Calculated properties

Cu in place of Al at the RuAl(110) / TiN(111) (Ti-terminated) coincidence interface (A = 1.64 nm² per solute, coincidence lattice of 13:21 surface meshes, azimuthal rotation 11.3°, TiN strained by 1.7% and -1.2%) was studied in r²SCAN (remark: not checked against measurements; an idealized interface, with no sites tried inside the TiN), where its segregation energy at the most stable site, relative to a substitutional site in bulk RuAl (negative = favorable segregation) equals -0.45 eV.

The reaction Si-CH3 + HCl → Si-Cl + CH4 of one molecule with one Si-CH3 bond in hydrogenated a-SiCN containing 39 atom % H (Si<sub>36</sub>N<sub>22</sub>C<sub>28</sub>H<sub>54</sub> supercell) (scissile bond of 1.87 Å chosen to give a low-energy transition structure, attacked Si center bearing 1 N and 3 C, departing C bearing 3 H and 1 Si, angled 111°, 111° and 112° from that bond) was studied in r²SCAN+rVV10 (remark: the glass is a bond-switching model), where its ZPVE contribution to the reactant-complex energy (w.r.t. the infinitely separated molecule and glass) equals 0.04 eV and its ΔZPE of reaction (free gas + empty glass → reacted glass + gas-phase by-product) equals 0.08 eV.

Within r²SCAN, an O atom (bonded to 2 Ga and 1 Zn; 2.42 Å from the defect) at interstitial H (charge -1; as H on metal; nearest metals Ga at 1.6 Å, Ga at 1.9 Å, Ga at 2.6 Å, Zn at 2.7 Å and Zn at 3.2 Å) in gallium zinc oxide (amorphous, 2 Ga per 1 Zn) (remark: such values missed their lab check; a learned potential made the glass; usually not the lowest form at this charge; the sign means little, as η is near 1) is found to have a ¹⁷O NMR quadrupolar coupling parameter C_Q of 3.72 MHz and a quadrupole asymmetry parameter η of 0.95.

Mo(C6H6)2 adsorbed on a full inhibitor layer of bis(dimethylamino)dimethylsilane (bound by SiMe2(NMe2)2 → SiC4H12N* + C2H6N*; 1.3 per nm²), less one molecule per cell, on clean tungsten (110) surface (simulation cell cross-section 1.48 nm²) was studied in transition-state theory on rev-vdW-DF2//r²SCAN+rVV10 (remark: not checked against measurements; a structure isn't fully relaxed; with estimated vibrations), where its Arrhenius activation energy for molecular desorption (250 °C) equals 3.73 eV, its 150 °C rate constant for desorption as the intact molecule, as log10(k/s⁻¹) equals -26.9, its 250 °C rate constant for desorption as the intact molecule, as log10(k/s⁻¹) equals -18.4 and its 350 °C rate constant for desorption as the intact molecule, as log10(k/s⁻¹) equals -12.6.

Within RPBE//rev-vdW-DF2, the elementary step cyclo[C(CHCH<sub>3</sub>)CHCHCHCH]* + O* -> cyclo[C(CHCH<sub>2</sub>)CHCHCHCH]* + OH* on the Ni(111) surface (remark: not checked against measurements) is found to have a reaction energy with each species adsorbed separately of 0.29 eV.

Within transition-state theory on ωB97M-V//r²SCAN+rVV10, the reaction O-H* + Ru(EtCp)(NC4H4) → O-Ru(EtCp)* + pyrrole (Ru(EtCp)(NC4H4) = (ethylcyclopentadienyl)(pyrrolyl)ruthenium) at a full inhibitor layer of acetic acid (bound by AcOH + OH* → C2H3O2* + H2O; 0.7 per nm²) on SiOCH, modeled as methylated amorphous SiO<sub>2</sub> with 2.8 Si-CH<sub>3</sub> and 1.4 OH per nm² (A = 1.45 nm², P = 10 Pa) (remark: not checked against measurements; no saddle was found; one patch of a glass that a learned potential made; the products lie above the transition state; the slab may have a lower form; with estimated vibrations) is found to have a log10 of the net rate per site in s⁻¹ at 150 °C, ignoring competing reactions of -13.9, a log10 of the net rate per site in s⁻¹ at 250 °C, ignoring competing reactions of -10.6 and a log10 of the net rate per site in s⁻¹ at 350 °C, ignoring competing reactions of -8.4.

Within HSE06 on r²SCAN geometries, an O atom (bonded to 2 In and 1 Ga; 1.63 Å from the defect) at interstitial H (charge -1; as a hydroxyl; nearest metals In at 2.5 Å, Ga at 2.5 Å, In at 2.6 Å, In at 2.6 Å and In at 2.9 Å) in indium gallium oxide (amorphous, 2 In per 1 Ga) (remark: such values missed their lab check; a learned potential made the glass; it may ionize in a larger cell; metals trap two of the electrons, and in HSE06 such forms are almost never as stable as charge +1; includes a lasting rearrangement of the glass) is found to have a ¹⁷O NMR quadrupolar coupling parameter C_Q of 4.79 MHz.

Within LAK ΔSCF on r²SCAN geometries, an O atom (neighbours Zn at 1.98 Å (which has 4 O), Zn at 2.00 Å (4 O), Zn at 2.06 Å (4 O), Zn at 2.09 Å (4 O)) in indium zinc oxide (amorphous, 1 In per 3 Zn) (undefected host, quenched structure no. 1) (remark: not checked against measurements; a learned potential made the glass) is found to have a core-electron binding energy shift ΔCEBE of O 1s from the O mean in the defect-free film of -0.10 eV.

gaseous SiCp⁻ (singlet, rearranged, anion of: (cyclopentadienyl)silicon) was studied in ωB97X-D3(BJ) (remark: a ground state's spin is unsure), where its ZPE equals 2.211 eV.

Within HSE06 ΔSCF on r²SCAN+rVV10 geometries, a surface Zr atom (bonded to 6 O, and to O of the adsorbate; 0.8 Å below the adsorbate-free surface's top heavy atom; one of 2 alike) beside intact adsorbed HCOOH on clean (-111)-oriented monoclinic ZrO<sub>2</sub> surface (at a coverage of 0.75/nm²) (remark: its lab check passed, but had no case like this; its calibration, in a metal, may not carry over; at best metastable, as a reacted form is lower; less sure for a transition metal in a compound) is found to have a BE(Zr 3d5/2) relative to E<sub>vac</sub> of the surface prior to adsorption (single-line experimental calibration) of 186.68 eV.

HOCH⁺ formation from gas-phase HCOOH (e⁻ + HCOOH → HOCH⁺ + O + 2e⁻) (parent molecule: formic acid) was studied in r²SCAN-D4//ωB97X-D3(BJ), where its thermochemical onset at 0 K equals 16.34 eV.

Within PBE0-D3(BJ)//ωB97X-D3(BJ), gaseous Ni(PF3)2 (name: bis(trifluorophosphine)nickel) (remark: not checked against measurements; the double hybrid and the other functionals disagree) is found to have a first vertical ionization energy of 8.09 eV, an IP_ad of 7.21 eV, an adiabatic EA of 0.97 eV and an E(neutral) − E(anion) at the anion's equilibrium geometry of 1.22 eV.